First-principles data

Task: estimate the DFT (r2SCAN) result for an O atom (bonded to 1 In, 1 Ga and 2 Zn; to 1 In, 1 Ga and 1 Zn without the defect; 3.09 Å from the defect) at interstitial H (charge -1; as H on metal; nearest metals Ga at 1.6 Å, In at 2.6 Å, Zn at 2.7 Å, In at 3.4 Å and Ga at 3.6 Å) in low-density a-InGaZnO$_{4}$ (ρ = 4.75 g/cm³) (remark: such values missed their lab check; a learned potential made the glass; usually not the lowest form at this charge).
Answer: oxygen-17 quadrupolar coupling C_Q 2.87 MHz and asymmetry parameter η of the electric field gradient tensor 0.29

Q: What does DFT (PBEsol) give for wurtzite AlN doped with 4.17% Er on the cation sites (σ = 0, Al$_{46}$Er$_{2}$N$_{48}$ SQS (one configuration), homogeneous P reversal, wurtzite → h-BN-like → inverted wurtzite) (remark: the same calculation in r2SCAN+rVV10 missed its lab check; real films switch at far lower fields)?
A: The intrinsic coercive field for forward switching, from the steepest slope of the energy path is 26.3 MV/cm and the theoretical intrinsic coercivity from the steepest slope of the polarization-reversal path, backward is 26.2 MV/cm.

Task: estimate the harmonic transition-state theory on RPBE//rev-vdW-DF2 result for the reaction Ru(C$_{2}$H$_{5}$)* + H* → Ru* + C$_{2}$H$_{6}$* on Ru(10$\bar{1}$5).
Answer: log10 of the forward rate constant in s⁻¹ at 200 °C, per site at unit coverages 2.2, log10 of the forward rate constant in s⁻¹ at 300 °C, per site at unit coverages 4.2, log10 of the forward rate constant in s⁻¹ at 400 °C, per site at unit coverages 5.7 and log10 of the backward rate constant in site⁻¹ s⁻¹ at 300 °C and unit coverages 6.4

Q: What does scalar-relativistic MP2 give for an isolated neutral Cu–Rh atom pair (lowest electronic state found, relative to the separated-atom limit) (remark: not checked against measurements)?
A: The interatomic potential at 0.8 Å is 335.8 eV, the interatomic potential at 0.9 Å is 203.6 eV, the interatomic potential at 1 Å is 125.1 eV, the interatomic potential at 1.1 Å is 76.79 eV, the interatomic potential at 1.2 Å is 46.85 eV and the interatomic potential at 1.3 Å is 28.22 eV.

Task: estimate the B3LYP-D4/C-PCM result for the first intermediate in the aqueous cleavage of the Si-Si bond of SiH(OH)-SiH2 in the ring SiH(OH)(SiH2)3 (a cluster model of amorphous silicon) by F⁻ (3 further explicit waters, etchant at 1 mol/L, associative path; at this point: adduct).
Answer: internuclear distance of the scissile Si–Si bond to the leaving group 2.571 Å, interatomic distance between Si and F in the new bond 1.760 Å and angle of the new bond relative to the bond to the leaving group 176 degrees

Q: What does r2SCAN-D4//PBE0-D3(BJ) give for the gas-phase reaction Y(nPr)3 → YH(nPr)2 + propene (remark: not checked against measurements; the saddle lies below the separated products)?
A: The one-step enthalpic barrier at 298 K is 59.9 kJ/mol.

Task: estimate the DD-r2SCAN result for an interstitial oxygen atom ($\mathrm{O_{i}}$) in hexagonal gallium mononitride (total magnetization (μB): 1 for q = +1, 0 for q = 0) (remark: the same atoms are lower as another defect; from an extrapolated curve; such barriers missed their lab check, and real ones can be far lower).
Answer: classical hole-capture energy barrier from the crossing of the configuration-coordinate curves, initial charge 0 0.00 eV

Q: What does DFT (PBEsol) give for a rutile TiO$_{2}$ supercell (8 formula units) with 1 Hf substituting for Ti ((001)-oriented film under +2% biaxial strain, space group P1, axes of the ideal rutile cell with a ≤ b) (remark: the same calculation in r2SCAN+rVV10 missed its lab check; functionals disagree on how polar it is; the cell is polar, so this may be a frozen ferroelectric's response; r2SCAN+rVV10 missed a lab check of how strain shifts anatase's soft mode; undoped rutile TiO2 comes out much too soft)?
A: The wavenumber of the soft transverse optical phonon polarised along a is 31 cm-1, the soft phonon frequency for polarization along b is 31 cm-1, the frequency of the c-polarised soft phonon is 84 cm-1, the soft-mode fraction of the ionic dielectric constant along a is 0.42, the relative weight of the soft mode in the phonon part of the permittivity (E ∥ b) is 0.56 and the soft-mode fraction of the ionic dielectric constant along c is 0.44.